Computed values

Compound; Symmetry; Theory; Remark; Density [g/cm³]; observed
AgGa5Bi; P4/mmm; r²SCAN; elastically unstable; 7.61; -
Ba-Ca-Mg compound BaCa14Mg; Amm2; r²SCAN; -; 1.75; -
silver copper oxide (AgCuO2); Pmmm; r²SCAN; -; 6.62; -
barium indium iridium oxide (Ba2InIrO6); C2/m; r²SCAN; -; 7.78; -
Bi3O2S3; I4/mmm; r2SCAN+rVV10; -; 7.63; -
Ba2Sc2As2O; I4/mmm; r²SCAN; -; 4.46; -
Ga5Al; I4/mcm; r²SCAN; elastically unstable; 5.68; -
Cr-Fe-Al compound Cr2Fe3Al3; Immm; r²SCAN; -; 5.96; -
V5NiRh4; Pmmm; r²SCAN; -; 9.13; -
Pu2C3-type lutetium sesquicarbide; I-43d; r²SCAN; -; 10.1; "density = 9.88 g/cm³ (Pu2C3 type, X-ray density; prepared at 70 kbar, 1300 C, X-ray diffraction)"
SrSnGe2S6; C2/c; r2SCAN+rVV10; -; 3.60; -
Ba-Pd-In-Sn compound BaPd2InSn; P4/nmm; r²SCAN; -; 7.87; -
Ti3Sn2V(PO4)6; R3; r2SCAN+U; -; 3.48; -
strontium indium zirconium sulfide (Sr2InZrS5); Cmc21; r²SCAN; -; 4.23; -
Sr2La2Cr3MoO12; C2/m; r2SCAN+U; -; 6.25; -
silver; Im-3m; r²SCAN; elastically unstable; 10.3; Ag (cubic close-packed, Fm-3m): density = 10.5 g/cm³
Mg-Au-Ga compound Mg2AuGa2; C2/m; r²SCAN; -; 6.73; -
La4IrSe3; Cmmm; r2SCAN+rVV10; -; 7.23; -
chromium sulfide (Cr5S4); I4/m; r²SCAN; -; 4.35; -
Ag-In compound Ag5In4; P-1; r²SCAN; -; 9.19; -
lanthanum zinc hafnium oxide (La2ZnHfO6); R-3; r²SCAN; -; 7.77; -
RhAuZn2; P4/mmm; r²SCAN; elastically unstable; 12.4; -
ytterbium iridium boride (YbIr3B2); P6/mmm; r²SCAN; -; 16.1; -
Co3ZnIn2; P4/mmm; r²SCAN; -; 9.16; -